1. Zr6FeSb2 [No. 157]: r2SCAN lattice parameter a 7.814 angstrom, lattice constant c 3.618 angstrom
2. Ta2Si [No. 140], Zn dopant on a Si site, 1/8 substitution: r2SCAN lattice parameter a 6.181 angstrom, lattice constant c 5.047 angstrom, average of the 10 shortest interatomic distances from the doping site 2.625 angstrom, volume change per atom 0.364 %
3. CuInGe2O6 [No. 146]: r2SCAN lattice parameter a 5.159 angstrom, lattice constant c 13.18 angstrom
4. FeCo2Ni [No. 160], Ga dopant on a Ni site, 11.1% Ga-doped: PBEsol lattice parameter a 2.460 angstrom, lattice constant c 24.32 angstrom, average of the 12 shortest interatomic distances from the doping site 2.499 angstrom, volume change per atom 0.278 %
5. Sr2Pt4NiSi3 [No. 115]: r2SCAN lattice parameter a 4.292 angstrom, lattice constant c 9.853 angstrom
6. BaScAgS2Se [Cmcm]: r2SCAN lattice parameter a 4.048 angstrom, cell parameter along the b axis 13.88 angstrom, lattice constant c 10.27 angstrom
7. TiMoN [No. 109]: r2SCAN lattice parameter a 4.233 angstrom, lattice constant c 8.043 angstrom, density 7.273 g/cm^3, mean distance to the closest neighbouring atom 2.068 angstrom, shortest interatomic distance d_min 2.059 angstrom
8. LaTl2BiSe4 [No. 10], As dopant on a Bi site, 1/4 substitution: PBEsol lattice parameter a 7.388 angstrom, cell parameter along the b axis 4.270 angstrom, lattice constant c 7.900 angstrom, average of the 6 shortest interatomic distances from the doping site 2.809 angstrom, volume change per atom -1.075 %
9. In2Ga2P3As [No. 6]: r2SCAN lattice parameter a 7.027 angstrom, cell parameter along the b axis 4.046 angstrom, lattice constant c 13.46 angstrom
10. RuIr2Co9 [P-6m2]: PBEsol lattice parameter a 2.573 angstrom, lattice constant c 24.07 angstrom
11. Co3Ni4 [No. 139], Ag dopant on a Ni site (site 2 of 2), 12.5% Ag-doped: r2SCAN lattice parameter a 2.494 angstrom, lattice constant c 24.95 angstrom, average of the 12 shortest interatomic distances from the doping site 2.580 angstrom, volume change per atom 4.595 %
12. PdAuIn2 [No. 123], Mn dopant on a Pd site, 1/8 substitution: r2SCAN lattice parameter a 3.417 angstrom, lattice constant c 6.456 angstrom, average of the 8 shortest interatomic distances from the doping site 2.917 angstrom, volume change per atom 0.821 %
13. Li2CaZrAs4 [No. 99], Mg dopant on a Li site, 12.5% Mg-doped: r2SCAN lattice parameter a 3.828 angstrom, lattice constant c 10.53 angstrom, average of the 8 shortest interatomic distances from the doping site 2.693 angstrom, volume change per atom 1.046 %
14. Sc2MnAgC [No. 123]: r2SCAN (remark: not the ground state) lattice parameter a 4.566 angstrom, lattice constant c 3.939 angstrom
15. Mn2FeSn [No. 216]: PBEsol (remark: doubtful) lattice parameter a 5.924 angstrom
16. BaAu8Cu4 [No. 12], Ag dopant on an Au site (14-fold site), 1/16 substitution: PBEsol lattice parameter a 10.54 angstrom, cell parameter along the b axis 9.112 angstrom, lattice constant c 5.274 angstrom, average of the 14 shortest interatomic distances from the doping site 2.979 angstrom, volume change per atom -0.026 %
17. AgAuO2 [No. 11]: rev-vdW-DF2 lattice parameter a 6.259 angstrom, cell parameter along the b axis 3.079 angstrom, lattice constant c 12.31 angstrom, density 9.615 g/cm^3, mean distance to the closest neighbouring atom 2.046 angstrom, conventional unit cell angle β 101.1 °
18. AlAs, Cl dopant on an As site, 1/27 substitution: r2SCAN lattice parameter a 5.682 angstrom, average of the 4 shortest interatomic distances from the doping site 2.662 angstrom, volume change per atom 0.196 %
19. Fe2Si [P-3m1], Pt substituting for Si, 1 in 12: PBEsol lattice parameter a 3.906 angstrom, lattice constant c 4.801 angstrom, average of the 8 shortest interatomic distances from the doping site 2.483 angstrom, volume change per atom 1.724 %
20. K2CuAuCl2Br4 [I4/mmm]: HSE06 lattice parameter a 7.572 angstrom, lattice constant c 10.74 angstrom, density 3.932 g/cm^3, mean distance to the closest neighbouring atom 2.634 angstrom, average distance from K to its 12 nearest neighbors 3.807 angstrom
21. Hf3SiO8 [P-43m], Bi substituting for Si, 1 in 4: HSE06 lattice parameter a 5.050 angstrom, average of the 4 shortest interatomic distances from the doping site 2.071 angstrom, volume change per atom 3.236 %
22. Rb2ZnAsH [P21/m]: r2SCAN lattice parameter a 7.203 angstrom, cell parameter along the b axis 4.204 angstrom, lattice constant c 10.02 angstrom
23. VO [No. 166]: r2SCAN lattice parameter a 2.645 angstrom, lattice constant c 8.624 angstrom, density 6.383 g/cm^3, mean distance to the closest neighbouring atom 2.097 angstrom, shortest interatomic distance d_min 2.097 angstrom [experimental value: VO (rock-salt, Fm-3m): density = 5.55 g/cm³ (298 K, highly defective lattice with vacancies, pyknometry)]
24. AsP [P21/m]: rVV10 lattice parameter a 4.443 angstrom, cell parameter along the b axis 3.490 angstrom, lattice constant c 6.094 angstrom